{"compound": "Si(110):Cl", "system": "reaction SiH2(g) + Cl* → SiH2Cl* (insertion in a surface bond) at a surface Si atom, lateral cell area of 1.25 nm²", "method": "RPBE//r²SCAN+rVV10", "remark": "not checked against measurements; a structure isn't fully relaxed; includes the strain of a crowded layer", "adsorption energy before reaction (negative if bound) [eV]": -0.01, "energy of the product relative to the separated reactants [eV]": -2.06}
{"compound": "GaAl7N8", "space_group": "Cm", "system": "point defect Si_{Ga}, ordered alloy, chemical potentials referenced to the elemental phases", "method": "HSE06 hybrid DFT", "remark": "not checked against measurements", "formation energy with the Fermi level at midgap [eV]": -1.38, "thermodynamically stable charge state at EF = E_VBM + Eg/2 [e]": 1, "defect formation energy of the +1 charge state for EF at the valence band edge [eV]": -3.99}
{"compound": "ScPtP", "space_group": "Pnma", "system": "r²SCAN meta-GGA geometry, axes labelled c, a, b from longest to shortest", "method": "HSE06 hybrid DFT", "remark": "its Fermi surface is small, so slight doping could change this greatly", "ρλ along the a axis at constant λ [×10⁻¹⁶ Ω m²]": 190, "product of bulk resistivity and electron mean free path for current along b, with constant mean free path [×10⁻¹⁶ Ω m²]": 113, "c-axis ρ₀λ figure of merit in the constant-mean-free-path approximation [×10⁻¹⁶ Ω m²]": 207, "resistivity-mean free path product ρλ in the constant-λ approximation (from the orientationally averaged conductivity) [×10⁻¹⁶ Ω m²]": 159}
{"compound": "reaction of adsorbed Mo(NH2)F3 to form adsorbed Mo(HF)(NH)F2 at the molybdenum/nitrogen-terminated (001) face of beta-phase Mo2N", "method": "RPBE//rev-vdW-DF2", "remark": "only an estimate, as no saddle converged", "transition-state energy relative to the adsorbed reactant [eV]": 2.00}
{"compound": "polar orthorhombic HfO2 (Pca2₁) with N on 3.12% of anion sites, charge-compensated by vacancies on 1.56% of O sites", "system": "homogeneous switching, Pca2_1 → Pbcm → Pca2_1 with O crossing the cation planes, stress-free Hf32O61N2 cell", "method": "DFT (PBEsol)", "remark": "the same calculation in r2SCAN+rVV10 missed its lab check; real films switch at far lower fields", "intrinsic Ec from the steepest slope of the path (forward) [MV/cm]": 20.7, "homogeneous-switching coercive field from the path's steepest slope, backward [MV/cm]": 20.2}
{"compound": "Ni(111) with adsorbed CH3C(CH3)O", "method": "r²SCAN+rVV10//rev-vdW-DF2", "remark": "the same calculation in rev-vdW-DF2 missed its lab check", "ΔE_ads (negative for stable adsorption) [eV]": -1.10, "formation energy referenced to gas-phase CH4, H2O and H2 [eV]": 2.14}
{"compound": "one H atom on substrate-free graphene with a hexagonal six-vacancy cluster and N_C substitutions at its 6 rim sites", "method": "RPBE-D3(0) on r²SCAN+rVV10 geometries", "remark": "barely checked against measurements", "E_ads at the preferred site (vs. isolated atom, > 0 if bound) [eV]": 3.27, "energy relative to ½ H2 (at its deepest site) [eV]": -0.99, "energy relative to an adatom on the pristine sheet (at its deepest site) [eV]": -2.44}
{"compound": "HCl adsorbed on hydroxylated monoclinic HfO2(001), with 7.6 bridging OH per nm²", "system": "coverage 0.95 per nm², intact", "method": "r²SCAN+rVV10", "remark": "at best metastable, as a reacted form is lower in r2SCAN+rVV10", "shortest H-bond distance r(H···O), adsorbate Cl-H donor [Å]": 1.68, "maximum change in Cl–H bond length upon adsorption [Å]": 0.060}
{"compound": "short-circuited SrRuO3/BaTiO3/SrRuO3 (001) capacitor with a tetragonal P4mm film and RuO2-terminated electrodes", "system": "17 cation planes thick, ending in BaO, cubic perovskite SrRuO3 strained to fit the film, abrupt single-domain model, with Ca in place of all the outermost cations at its top interface, polarized away from the top interface, planes counted from the interface that the polarization points away from", "method": "r²SCAN+rVV10", "remark": "not checked against measurements", "layer-resolved out-of-plane cation–anion polar shift (cation layer 7) [Å]": 0.07, "layer-resolved out-of-plane cation–anion polar shift (cation layer 8) [Å]": 0.09, "layer-resolved out-of-plane cation–anion polar shift (cation layer 9) [Å]": 0.07, "layer-resolved out-of-plane cation–anion polar shift (cation layer 10) [Å]": 0.09, "layer-resolved out-of-plane cation–anion polar shift (cation layer 11) [Å]": 0.07, "layer-resolved out-of-plane cation–anion polar shift (cation layer 12) [Å]": 0.09}
{"compound": "C2H6 adsorbed at the Ru/Si-terminated (110) face of CsCl-type RuSi", "method": "r²SCAN+rVV10//rev-vdW-DF2", "remark": "the same calculation in rev-vdW-DF2 missed its lab check", "ΔE_ads (negative for stable adsorption) [eV]": -0.30, "formation energy referenced to gas-phase CH4 and H2 [eV]": 0.50}
{"compound": "amorphous indium gallium zinc oxide with an atomic ratio of In:Ga:Zn = 2:1:3", "system": "O atom (bonded to 1 In and 2 Zn at 1.85 to 2.15 Å), defect-free quenched configuration #1", "method": "r2SCAN meta-GGA", "remark": "such values missed their lab check; a learned potential made the glass", "NQCC C_Q for ¹⁷O [MHz]": -3.14, "asymmetry ηQ of the quadrupole coupling tensor": 0.66}
{"compound": "WOClF3···AlCl2F product complex formed by gas-phase ligand exchange between WOF4 and AlCl3", "system": "singlet state", "method": "ωB97M-V//ωB97X-D3(BJ) (ωB97X-V for some structures)", "remark": "not checked against measurements", "ΔH_298 with respect to the isolated reactants [kJ mol⁻¹]": -126.3}